With DFT-PBE, we obtain for a 2D sheet of C<sub>3</sub>PbSi<sub>3</sub>Sn (remark: doubtful) a density of states within about 0.4 eV of the Fermi energy of 0.208 states/eV per atom.